Computed values

With HSEsol, we obtain for a trigonal Rb2NaIrCl6(11-20) slab (space group P-3m1) (7.0 Å thick) a theoretical VBM–CBM gap of 3.74 eV.

With HISS, we obtain for a tetragonal Pd7AlGe2(100) slab (space group I4/mmm) (8.0 Å thick) a theoretical VBM–CBM gap of 0.00 eV.